First-principles data

Dy₄B₄O₁₁F₂ (C2/c) by r²SCAN => ratio of bulk to shear moduli (K/G) 2.21, longitudinal elastic wave velocity (v_l) 5.97 km/s, transverse wave speed c_T 3.17 km/s, average sound velocity 3.54 km/s, Θ_D 491 K, minimum phonon thermal conductivity 1.5 W m-1 K-1
Ni₂Rh₃Pt₄ (C2/m) by r²SCAN (remark: metallic, and in good metals electrons carry most of the heat) => ratio of bulk to shear moduli (K/G) 2.29, longitudinal elastic wave velocity (v_l) 4.87 km/s, transverse wave speed c_T 2.56 km/s, average sound velocity 2.86 km/s, Θ_D 354 K, minimum phonon thermal conductivity 0.96 W m-1 K-1
SrLa2Co (R3m) by r²SCAN (remark: metallic, and in good metals electrons carry most of the heat) => ratio of bulk to shear moduli (K/G) 2.79, longitudinal elastic wave velocity (v_l) 2.62 km/s, transverse wave speed c_T 1.29 km/s, average sound velocity 1.45 km/s, Θ_D 130 K, minimum phonon thermal conductivity 0.26 W m-1 K-1
MnRh₄Al₅ (P4/mmm) by r²SCAN (remark: metallic, and in good metals electrons carry most of the heat) => ratio of bulk to shear moduli (K/G) 1.69, longitudinal elastic wave velocity (v_l) 6.48 km/s, transverse wave speed c_T 3.73 km/s, average sound velocity 4.14 km/s, Θ_D 520 K, minimum phonon thermal conductivity 1.4 W m-1 K-1
silver metagermanate (Ag₂GeO₃) (P2₁2₁2₁) by r²SCAN => ratio of bulk to shear moduli (K/G) 5.13, longitudinal elastic wave velocity (v_l) 4.16 km/s, transverse wave speed c_T 1.63 km/s, average sound velocity 1.85 km/s, Θ_D 227 K, minimum phonon thermal conductivity 0.70 W m-1 K-1
ScNiIrGa (I4̄m2) by r²SCAN (remark: metallic, and in good metals electrons carry most of the heat) => ratio of bulk to shear moduli (K/G) 2.67, longitudinal elastic wave velocity (v_l) 4.98 km/s, transverse wave speed c_T 2.49 km/s, average sound velocity 2.79 km/s, Θ_D 342 K, minimum phonon thermal conductivity 0.94 W m-1 K-1
Ba₂Ni₂Sb₂N (C2/m) by r²SCAN (remark: metallic, and in good metals electrons carry most of the heat) => ratio of bulk to shear moduli (K/G) 2.07, longitudinal elastic wave velocity (v_l) 3.67 km/s, transverse wave speed c_T 1.99 km/s, average sound velocity 2.22 km/s, Θ_D 229 K, minimum phonon thermal conductivity 0.51 W m-1 K-1
Ni₅Zn₂Sn (I4/mmm) by r²SCAN (remark: metallic, and in good metals electrons carry most of the heat) => ratio of bulk to shear moduli (K/G) 2.49, longitudinal elastic wave velocity (v_l) 5.41 km/s, transverse wave speed c_T 2.76 km/s, average sound velocity 3.10 km/s, Θ_D 402 K, minimum phonon thermal conductivity 1.2 W m-1 K-1
SrReH₉ (P6₃/mmc) by r²SCAN => ratio of bulk to shear moduli (K/G) 1.88, longitudinal elastic wave velocity (v_l) 3.77 km/s, transverse wave speed c_T 2.10 km/s, average sound velocity 2.34 km/s, Θ_D 334 K, minimum phonon thermal conductivity 1.0 W m-1 K-1
La₂GeI₂ (P3̄m1) by r2SCAN+rVV10 => ratio of bulk to shear moduli (K/G) 1.85, longitudinal elastic wave velocity (v_l) 2.80 km/s, transverse wave speed c_T 1.57 km/s, average sound velocity 1.75 km/s, Θ_D 155 K, minimum phonon thermal conductivity 0.29 W m-1 K-1
TiPd₆Te (P4/mmm) by r²SCAN (remark: metallic, and in good metals electrons carry most of the heat) => ratio of bulk to shear moduli (K/G) 3.43, longitudinal elastic wave velocity (v_l) 4.51 km/s, transverse wave speed c_T 2.07 km/s, average sound velocity 2.33 km/s, Θ_D 276 K, minimum phonon thermal conductivity 0.76 W m-1 K-1
V₃WSe₈ (Cm) by r2SCAN+rVV10 => ratio of bulk to shear moduli (K/G) 1.60, longitudinal elastic wave velocity (v_l) 3.55 km/s, transverse wave speed c_T 2.07 km/s, average sound velocity 2.29 km/s, Θ_D 250 K, minimum phonon thermal conductivity 0.57 W m-1 K-1
Y₆GeC₂S₃ (C2/m) by r²SCAN (remark: metallic, and in good metals electrons carry most of the heat) => ratio of bulk to shear moduli (K/G) 1.43, longitudinal elastic wave velocity (v_l) 6.11 km/s, transverse wave speed c_T 3.68 km/s, average sound velocity 4.06 km/s, Θ_D 441 K, minimum phonon thermal conductivity 1.0 W m-1 K-1
Y₄In₅Ga₂ (P2/m) by r²SCAN (remark: metallic, and in good metals electrons carry most of the heat) => ratio of bulk to shear moduli (K/G) 2.24, longitudinal elastic wave velocity (v_l) 3.84 km/s, transverse wave speed c_T 2.03 km/s, average sound velocity 2.27 km/s, Θ_D 232 K, minimum phonon thermal conductivity 0.52 W m-1 K-1
V₂Co₃Ni₃ (Pmmm) by r²SCAN (remark: metallic, and in good metals electrons carry most of the heat) => ratio of bulk to shear moduli (K/G) 1.66, longitudinal elastic wave velocity (v_l) 6.46 km/s, transverse wave speed c_T 3.74 km/s, average sound velocity 4.15 km/s, Θ_D 556 K, minimum phonon thermal conductivity 1.6 W m-1 K-1
AgV₃O₈ (P2₁/m) by r²SCAN => ratio of bulk to shear moduli (K/G) 2.10, longitudinal elastic wave velocity (v_l) 4.80 km/s, transverse wave speed c_T 2.59 km/s, average sound velocity 2.89 km/s, Θ_D 371 K, minimum phonon thermal conductivity 1.0 W m-1 K-1
BaMnSiSe4 (P21/m) by r2SCAN+rVV10 => ratio of bulk to shear moduli (K/G) 1.93, longitudinal elastic wave velocity (v_l) 3.53 km/s, transverse wave speed c_T 1.95 km/s, average sound velocity 2.17 km/s, Θ_D 217 K, minimum phonon thermal conductivity 0.47 W m-1 K-1
MgRuRhSn (F4̄3m) by r²SCAN (remark: metallic, and in good metals electrons carry most of the heat) => ratio of bulk to shear moduli (K/G) 1.76, longitudinal elastic wave velocity (v_l) 5.70 km/s, transverse wave speed c_T 3.25 km/s, average sound velocity 3.61 km/s, Θ_D 431 K, minimum phonon thermal conductivity 1.1 W m-1 K-1
Ta₂Ni₃Ga (P6₃/mmc) by r²SCAN (remark: metallic, and in good metals electrons carry most of the heat) => ratio of bulk to shear moduli (K/G) 2.31, longitudinal elastic wave velocity (v_l) 5.22 km/s, transverse wave speed c_T 2.73 km/s, average sound velocity 3.06 km/s, Θ_D 385 K, minimum phonon thermal conductivity 1.1 W m-1 K-1
CrSi₄O₁₀ (P1̄) by r2SCAN+U => ratio of bulk to shear moduli (K/G) 1.44, longitudinal elastic wave velocity (v_l) 5.78 km/s, transverse wave speed c_T 3.47 km/s, average sound velocity 3.84 km/s, Θ_D 460 K, minimum phonon thermal conductivity 1.1 W m-1 K-1
AuSn₂S (R3̄m) by r²SCAN (remark: metallic, and in good metals electrons carry most of the heat) => ratio of bulk to shear moduli (K/G) 2.81, longitudinal elastic wave velocity (v_l) 3.40 km/s, transverse wave speed c_T 1.67 km/s, average sound velocity 1.87 km/s, Θ_D 197 K, minimum phonon thermal conductivity 0.46 W m-1 K-1
BeCdGe₂As₄ (I4̄) by r²SCAN => ratio of bulk to shear moduli (K/G) 1.64, longitudinal elastic wave velocity (v_l) 4.85 km/s, transverse wave speed c_T 2.82 km/s, average sound velocity 3.12 km/s, Θ_D 330 K, minimum phonon thermal conductivity 0.73 W m-1 K-1
disodium acetylide (Na₂C₂) (I4₁/acd) by r²SCAN => ratio of bulk to shear moduli (K/G) 1.92, longitudinal elastic wave velocity (v_l) 5.72 km/s, transverse wave speed c_T 3.17 km/s, average sound velocity 3.53 km/s, Θ_D 404 K, minimum phonon thermal conductivity 0.99 W m-1 K-1
YSi2 (C2/m) by r²SCAN (remark: metallic, and in good metals electrons carry most of the heat) => ratio of bulk to shear moduli (K/G) 1.54, longitudinal elastic wave velocity (v_l) 6.56 km/s, transverse wave speed c_T 3.87 km/s, average sound velocity 4.29 km/s, Θ_D 472 K, minimum phonon thermal conductivity 1.1 W m-1 K-1